Simulation summary

SrZnGaN [P4/nmm] by PET-MAD-S 1.6 (machine-learned potential) -> average volume per atom 18.1 A^3/atom
Au₅Ge [C2/m] by DFT (r2SCAN) -> density 16.56 g/cc, mean nearest-neighbor separation 2.871 Å, cell length a 9.404 Å, cell length b 3.980 Å, lattice parameter c 6.024 Å, angle β between the conventional lattice vectors a and c 109.8 °
Ti3RhPt2 [P4/mmm] by PET-OMat-S (machine-learned potential) -> G_H 63.10 GPa, Hill-averaged Young's modulus 169.9 GPa, elastic stiffness coefficient c11 273.0 GPa, elastic stiffness coefficient c12 118.1 GPa, elastic stiffness coefficient c13 147.9 GPa, elastic stiffness coefficient c33 292.0 GPa
V₄AuCuC₂ [P6̄m2] by DFT-PBEsol -> N(E) within ~0.2 eV of E_F 0.670 states/eV per atom, G_H 87.81 GPa, Hill-averaged Young's modulus 230.1 GPa, elastic stiffness coefficient c11 350.9 GPa, elastic stiffness coefficient c12 135.5 GPa, elastic stiffness coefficient c13 135.3 GPa
TlCdRhCl6 [P312], +0.5% biaxial strain in the (10-10) plane by optB88-vdW -> average volume per atom 28.6 A^3/atom
Rb₂GeAs₂ [Ibam] by DFT-PBEsol (remark: doubtful) -> CBM effective mass 0.16 m_e
alpha-PtO2 [P-3m1] by r2SCAN+D3(BJ) -> average volume per atom 11.5 A^3/atom
SrCaPt2Ga [Imm2] by SevenNet-0 (machine-learned potential) -> enthalpy of formation -0.92 eV/atom
NaAgAl2S2Te2 [C2] by DFT (r2SCAN) (remark: without LO-TO splitting) -> top zone-centre optical mode 430 cm⁻¹
WO₃ (tungsten trioxide) [P4̄2₁m], under biaxial strain of -1.5% in the (001) plane by SCAN+rVV10 -> elastic strain energy 5.777 meV/atom, direction-averaged in-plane stress σ_ip (positive for tension) -3.768 GPa
MgSn5 [P-6m2] by DFT (r2SCAN) -> average volume per atom 26.1 A^3/atom
YCuGa₅ [P4/mmm] by DFT (r2SCAN) -> average volume per atom 17.9 A^3/atom
L12 Ni₃In, -1.2% [001] uniaxial strain by hybrid DFT (HSE06) -> wavenumber of the lowest-lying optical phonon at the Brillouin zone centre (negative if imaginary) 146.0 cm⁻¹
PtPd₂Li [P4/mmm] by DFT-PBEsol (remark: without LO-TO splitting) -> top zone-centre optical mode 374 cm⁻¹
WRuSiGe₃ [Cm] by PET-OMAD-S (machine-learned potential) -> compression modulus 176 GPa
Cu₂PSe₄ [I4̄2m] by DFT-PBEsol (remark: without LO-TO splitting) -> top zone-centre optical mode 379 cm⁻¹
Li₄CuNCl₂ [Immm] by DFT (LDA) -> enthalpy of formation -1.35 eV/atom
Cu₂Sb (dicopper antimonide) [P6₃/mmc] by mBEEF -> N(E) within ~0.2 eV of E_F 0.332 states/eV per atom
InGaAl₂N₄ [C2/m], under 12 GPa pressure by DFT-PBEsol -> wavenumber of the lowest-lying optical phonon at the Brillouin zone centre (negative if imaginary) 157.9 cm⁻¹
KLuO₂ [R3m] by DFT-PBEsol (remark: without LO-TO splitting) -> top zone-centre optical mode 489 cm⁻¹
YLuNb₂O₈ [Cm] by TPSSh -> calculated band gap 4.43 eV
InAlN₂ [P3m1], -1.6% [11̄00] uniaxial strain by DFT (r2SCAN) -> wavenumber of the lowest-lying optical phonon at the Brillouin zone centre (negative if imaginary) 148.3 cm⁻¹, average κ_L at 300 K 95.29 W/(m K), phonon thermal conductivity κ_ph in the plane normal to c at 300 K 105.0 W/(m K), c-axis lattice thermal conductivity at 300 K 75.82 W/(m K), Tr(κ_L)/3 at 300 K with zero isotopic mass variance 96.34 W/(m K)
Nb₂AgCl₁₂ [P1̄] by r2SCAN+D3(BJ)-ATM -> enthalpy of formation -1.33 eV/atom
Nb3Te2 [I4/mmm], -2% biaxial strain in the (001) plane by r2SCAN+D3(BJ) -> cell length a 3.422 Å, lattice parameter c 18.51 Å, density 8.179 g/cc, mean nearest-neighbor separation 2.856 Å, shortest Te–X distance (X in the first shell) 2.856 Å, longest Te bond length in the first coordination shell 3.033 Å